With rev-vdW-DF2, we obtain for atomic P on the Si/Ti-terminated Ti5Si3(0001) surface (2.1 P atoms/nm², most stable site) a P vibrational frequency (lowest of three modes, frozen lattice) of 165 cm-1, a P local vibrational mode (LVM) frequency, middle of three, host frozen of 297 cm-1 and a highest of the three vibrational frequencies of P (host atoms fixed) of 314 cm-1.